Calculated properties

Compound & Case & Theory & Remark & Result \\
\hline
the reaction cyclo[C(CCH2)CHCH(O)CHCH]* + O* → cyclo[C(CCH)CHCH(O)CHCH]* + OH* on Ru(10-11) & - & optB88-vdW//rev-vdW-DF2 & not checked against measurements & reaction energy relative to isolated adsorbed species, without coadsorbate interactions 0.27 eV \\
CCCCHO* dissociation to CCCCO* + H* at the (110) surface of molybdenum & - & r2SCAN+rVV10//rev-vdW-DF2 & not checked against measurements & reaction energy relative to isolated adsorbed species, without coadsorbate interactions 0.36 eV \\
amorphous SiO2 film surface with an areal OH density of 4.1/nm² & reaction [C2F3O2]* + Ru(tmm)(CO)3 → [C2F3O2]Ru(tmm)(CO)2* + CO (Ru(tmm)(CO)3 = tricarbonyl(trimethylenemethane)ruthenium) at a full inhibitor layer of CF3COOH (bound by CF3COOH + OH* → C2O2F3* + H2O; 3.4 per nm²), 1.45 nm² surface unit cell & rev-vdW-DF2//r2SCAN+rVV10 & not checked against measurements; one patch of a glass that a learned potential made; the slab has a lower form & reaction energy from the separated reactants to the adsorbed products 0.90 eV; reaction energy between isolated reactants and isolated products 1.23 eV \\
clean (110) facet of W & reaction C2H5S* → C2H4 + SH* at a full inhibitor layer of diethyl sulfide (bound by Et2S → C2H5S* + C2H5*; 2.7 per nm²), 1.48 nm² surface unit cell & rev-vdW-DF2//r2SCAN+rVV10 & r2SCAN+rVV10 missed its lab check on layers' densities and losses & reaction energy to the separated products 1.60 eV \\
breakdown of CH2CCHC already adsorbed on iridium (111) into CH2C* and CHC* & - & rev-vdW-DF2 & not checked against measurements & reaction energy relative to isolated adsorbed species, without coadsorbate interactions 0.30 eV \\
reaction Zn(C2H5)(dmap)* → Zn(C2H5)* + dmap* on Cu(111) & dmap: 1-dimethylamino-2-propoxide & optB88-vdW//rev-vdW-DF2 & this method puts whole depositions too far uphill & reaction energy relative to isolated adsorbed species, without coadsorbate interactions -0.17 eV \\
CH3OH* + F* → CH3O* + HF* on Rh(111) & - & rev-vdW-DF2 & not checked against measurements & reaction energy relative to isolated adsorbed species, without coadsorbate interactions 0.02 eV \\
Si(100)-(2×1), with one H on each dimer atom & etch step (*Si)2SiCl2 + Cl(g) → (*Si)SiCl3 + *Si• (Cl• breaking the Si-Si back bond; once the site has reacted with 1 HCl), 1.18 nm² cell & rev-vdW-DF2//r2SCAN+rVV10 & not checked against measurements; the path was followed in a higher electronic state; without the halogen atom's spin-orbit coupling & product energy with respect to the separated reactants -1.91 eV \\
bare TiN(100) & reaction [C4H9S]* + W(CO)6 → [C4H9S]W(CO)5* + CO at a full inhibitor layer of butanethiol (bound by BuSH → C4H9S* + ½ H2; 5.6 per nm²), less one molecule per cell,, 1.78 nm² cell & optB88-vdW//r2SCAN+rVV10 & not checked against measurements; other bonds change too; the reference layer relaxed to a lower form & reaction energy from the separated reactants to the adsorbed products 1.67 eV \\